Computed values

the reaction cyclo[C(CH2CH3)(O)CHCHCHCHCH]* + O* → cyclo[C(CH2CH3)(O)CHCCHCHCH]* + OH* on Ru(0001) by r²SCAN+rVV10//rev-vdW-DF2 (remark: the same calculation in rev-vdW-DF2 missed its lab check) => E$_a$ relative to separately adsorbed reactants 1.82 eV
surface step CH$_3$CCH$_2$* + O* → CH$_3$CCH* + OH* on the (110) face of molybdenum by rev-vdW-DF2 (remark: this method missed its lab check; a lower path, on which other bonds change too, may exist) => E$_a$ relative to separately adsorbed reactants 1.26 eV
c-[CH(O)CHCHCHCHCH]* + O* → c-[CCHCH(O)CHCHCH]* + OH* on Rh(211) by r²SCAN+rVV10//rev-vdW-DF2 (remark: the same calculation in rev-vdW-DF2 missed its lab check; a lower minimum lies just before the saddle; the slab's lower magnetic state isn't used) => E$_a$ relative to separately adsorbed reactants 1.00 eV